## a bilayer of GaSe-type GaInS2 (S-In-Ga-S from the bottom) on GaSe-type GaInS2 (S-Ga-In-S from the bottom) in AbbA BccB stacking, sites lettered from the bottom, anions in capitals
r2SCAN+rVV10 results
remark: not checked against measurements
interlayer spacing between the facing atomic planes: 3.083 Å
electrostatic potential step (vacuum above minus below): 2.5 mV
interlayer shear mode of rigid layers: 14.6 cm-1
interlayer breathing mode of rigid layers: 27.7 cm-1
mean electrostatic potential at the upper layer's atoms minus the lower's: 2.3 mV
electron transfer from the lower layer to the upper: 0.18 ×10¹² cm⁻²

## Si2Cl6 adsorbed on the mixed nickel/silicon-terminated (111) face of NiSi already covered with 5.2 chlorine atoms per square nanometer, slab cell with a surface area of 1.16 nm²
r2SCAN+rVV10//rev-vdW-DF2 results
remark: the same calculation in rev-vdW-DF2 missed its lab check on clean surfaces
adsorption energy (negative if bound): -0.51 eV
change in adsorption energy from the clean surface (positive if weaker): 0.07 eV

## gas-phase ligand exchange Sn(N(CH3)2)4 + AlCl3 → Sn(N(CH3)2)3Cl + Al(N(CH3)2)Cl2
ωB97X-D3(BJ) results
Sn-Cl distance (new bond in the first product): 2.35 Å
Sn-Cl Mayer bond order (new bond in the first product): 0.95
Hirshfeld charge on the Sn in the first product: 0.64 e
Al-N distance (new bond in the second product): 1.75 Å
Al-N Mayer bond order (new bond in the second product): 1.25
Hirshfeld charge on the Al in the second product: 0.55 e

## conversion of adsorbed Ti(N(CH3)2)2(NH3)Cl2 into adsorbed Ti(N(CH3)2)2(NH3)Cl plus adsorbed Cl on the (100) surface of TiN terminated by both N and Ti
harmonic transition-state theory on RPBE//rev-vdW-DF2 results
remark: a lower minimum than the products' lies just after the saddle
log10 of the backward rate constant in s⁻¹ (300 °C, per site at unit coverages): 9.3

## a-GaZnO (Ga:Zn = 1:1), O atom (bonded to 2 Ga and 1 Zn; 3.65 Å from the defect) at interstitial H (charge -1; as H on metal; nearest metals Zn at 1.6 Å, Zn at 1.8 Å, Ga at 2.8 Å, Zn at 2.9 Å and Zn at 2.9 Å)
HSE06 on r2SCAN geometries results
remark: such values missed their lab check; a learned potential made the glass; usually not the lowest form at this charge
quadrupole coupling C_Q of ¹⁷O: 5.97 MHz

## interstitial C near the interface of SiO2 on 4H-SiC(11-20), 1.3 Å into the amorphous SiO2 from interface 2, bonded to 1 C + 1 H + 1 O + 1 Si at charge +2, bonded to 1 O + 2 Si at charge -2
HISS results
remark: one site in one model; includes a wider rearrangement of the stack; the defect moves or rebonds away from this site; the same calculation in HSE06 missed its lab check
effective correlation energy U (charge 0): 4.35 eV
effective correlation energy U (charge -1): -0.60 eV

## m-hafnia, nearest-neighbor H_i–Vac_Hf pair, N↑ − N↓ equivalent to 1 μB at q = 0 and 0 μB at q = -1
HSE results
mass-weighted displacement ΔQ between the charge states (0/-1): 3.48 amu^½ Å
largest displacement of an atom between the charge states (0/-1): 0.15 Å

## otherwise clean Si(001)-2×1, with its top layer of Ge, reaction SnH2* → SnH* + H* (decomposition of an adsorbed fragment; the group's H moves to a surface Ge atom that is two bonds from its site) bridging the two atoms of one dimer (Ge and Ge), 2.36 nm² cell
r2SCAN+rVV10 results
zero-point correction to the activation barrier: -0.06 eV
zero-point correction to the reaction energy: 0.01 eV

## reaction Co(Me-amd)2(g) + 1/2 CH3OH(g) → Co(s) + 4 HCN(g) + 1/2 CO(g) + 4 CH4(g), Me-amd: N,N'-dimethylacetamidinate
ωB97M-V with measured sublimation enthalpies results
remark: this method missed its lab check
reaction enthalpy at 298 K: 1.61 eV

## bare, unpassivated (-111) surface of the monoclinic polymorph of ZrO2, Cl atom (bonded to B) of intact adsorbed BCl3, 0.75 nm⁻² coverage
PBEsol ΔSCF on r2SCAN+rVV10 geometries results
remark: not checked against measurements
core-level Cl 2p3/2 binding-energy shift (relative to Cl bonded to B in gaseous BCl3): -2.78 eV

## (101) surface of α-cristobalite SiO2 with 4.9 Q³ silanols/nm², band of the Si-O stretch of OH bonded to Hf and Si (one mode per cell) at the reacting site after the step Ge-O-H* + Hf(NMe2)4 → Ge-O-Hf(NMe2)3* + HNMe2 (earlier: GeCl4 binds at O-H and loses Cl as HCl, then H2O replaces the grafted group's Cl with OH, releasing HCl (three times)), 1.6 nm² per periodic cell
GGA-PBEsol results
remark: such values missed their lab check in r2SCAN+rVV10; the product may have lower forms
harmonic wavenumber: 850 cm-1

## amorphous oxide with a metal composition of In:Ga:Zn = 2:1:3, O atom (bonded to 2 In and 2 Zn at 1.98 to 2.13 Å), quenched structure 6, no defects
r²SCAN results
remark: such values missed their lab check; a learned potential made the glass
quadrupole coupling C_Q of ¹⁷O: -2.94 MHz
field-gradient asymmetry η: 0.26

## bare Mo(110) surface, C atom (in C4H11NSi; bonded to 2 H and C, and to 3 Mo of the surface) of reacted SiH3(NEt2) (split into C4H11NSi (on Mo) and 2 × H (on Mo)), 0.89 nm⁻² coverage
r2SCAN ΔSCF on r2SCAN+rVV10 geometries results
remark: its lab check passed, but had no case like this; other products may be lower
core-level C 1s binding energy (from the Fermi level, calibrated to one measured line): 284.49 eV

## amorphous InGaZnO4 with a surface OH density of 6.9 nm⁻², band of the antisymmetric Mo-O stretch of O bonded to Mo (one mode per cell) at the reacting site before the step O-H* + O-MoO2Cl* → (O)2MoO2* + HCl (earlier: MoO2Cl2 binds at O-H and loses Cl as HCl), 1.2 nm² per periodic cell
rev-vdW-DF2 results
remark: not checked against measurements; one small patch, and a learned potential made the glass
infrared intensity (per cell, field normal to the surface): 28 km/mol

## bare Cu(100) surface, surface Cu atom (bonded to 8 Cu, and to C of the adsorbate; 0.1 Å above the adsorbate-free surface's top heavy atom; one of 2 alike) beside intact adsorbed aniline, 0.99 nm⁻² coverage
r2SCAN on r2SCAN+rVV10 geometries results
Bader charge of Cu (ground state): 0.07 e
Bader charge of Cu (with the core hole, counting its charge): 0.54 e
range of the initial-state Cu 2p3/2 shifts over the like atoms (highest less lowest): 0.12 eV

## bare bixbyite Y2O3(111), recoil ejection of O from the surface, O on top of the slab, bound to the surface by 3 O-Y bonds, kicked 25° off the outward normal along a random unobstructed azimuth, 1.94 nm² lateral cell, 0 K
r²SCAN results
mean length of its O-Y bonds to the surface (before the kick): 2.20 Å
Bader charge of the kicked O (before the kick): -1.43 e
mean Bader charge of the Y bonded to it (before the kick): 2.18 e

## a-InGaO (In:Ga = 1:5), Ga atom (bonded to 4 O at 1.79 to 1.87 Å), quenched structure 8, no defects
r²SCAN results
remark: such values missed their lab check; a learned potential made the glass
quadrupole coupling C_Q of ⁷¹Ga: -26.8 MHz
field-gradient asymmetry η: 0.74

## free-standing (0001) film of hexagonal La2O3, space group P-3m1, 6 cation layers thick, indexed on a 3.9 × 3.9 × 6.1 Å cell, 2×2 cell, bare, doped with 2 N for O and 1 O vacancy per 53 Å² cell, dopants in the outermost cation layer
LDA on r2SCAN+rVV10 geometries results
remark: the same calculation in r2SCAN+rVV10 missed its lab check
segregation energy from the film's middle (negative if favorable): -0.340 eV per N

## amorphous Si2N2O with 1.7 NH2, 3.4 OH and 3.4 NH per nm², reaction NH2* + H2O → OH* + NH3 (surface group's replacement), 1.18 nm² cell
rev-vdW-DF2//r2SCAN+rVV10 results
remark: not checked against measurements; its edge-sharing tetrahedra may be unusually reactive; one patch of a glass that a learned potential made
reaction energy (from the separated reactants to the separated products): -0.23 eV
reaction energy (from the separated reactants to the adsorbed products, before desorption): -0.47 eV
desorption energy of the gaseous product: 0.24 eV

## MgAl2O4 spinel [Fd-3m], interstitial Ru
HSE results
distance from the Ru atom to its nearest neighbour, O (charge -2): 2.06 Å

## gaseous AsMe2(OiPr), name: isopropoxydimethylarsine
binary-encounter-Bethe (BEB) theory on G0W0 levels//ωB97X-D3(BJ) results
remark: not checked against measurements
total electron-impact ionization cross section at 70 eV: 21.2 Å²
total electron-impact ionization cross section at 100 eV: 20.5 Å²
total electron-impact ionization cross section at 200 eV: 16.1 Å²
total electron-impact ionization cross section at 500 eV: 9.35 Å²
total electron-impact ionization cross section at 1000 eV: 5.64 Å²

## first transition state in the aqueous cleavage of the Si-Ge bond of Si(OH)2-Ge on an edge of a ten-atom cage cut from silicon and capped with H, as on a (100) face, with Si elsewhere (a cluster model of SiGe) by HF2⁻, 3 further explicit waters, etchant at 1 mol/L, associative path; at this point: Si-F forms
ωB97M-V/SMD//B3LYP-D4 results
Si-Ge Wiberg bond order (bond to the leaving group): 0.80
intrinsic atomic orbital charge on the central Si: 1.23 e
intrinsic atomic orbital charge on the leaving Ge: -0.20 e
Si-F Wiberg bond order (forming bond): 0.20

## iridium (Ir) [Fm-3m], Re on Ir's site at the 1/2⟨110⟩ 60° dislocation, slip vector 1/2⟨110⟩ on (111), line sense along ⟨110⟩, one defect per 8.1 Å of dislocation length
GGA-PBEsol results
distance of its best site from the core's centre: 2.1 Å

## V_O–F pair near the Al2O3/In0.5Ga0.5As(110) heterointerface, in a-Al2O3, 0.3 Å from In0.5Ga0.5As/Al2O3 interface 1 at the top In0.5Ga0.5As(110) surface
HSE results
remark: one site in one model; shallow levels aren't counted
stable charge across the gap of In0.5Ga0.5As: 1 e